## MnPd2In in Fm-3m, +3% biaxial strain in the (001) plane, other dimensions held
DFT-LDA results
theoretical electronic band gap: 0.0 eV

## ZrSiS₄ in I4₁/amd, #141, 4 GPa
PET-OMat-S (machine-learned potential) results
atomic volume: 21 A^3/atom

## Y₂STeH₂ in P-3m1, #164
WC results
theoretical direct band gap: 1.527 eV

## C₄H₄I₂CdN₂ in C2/c, #15
rVV10 results
theoretical electronic band gap: 1.5 eV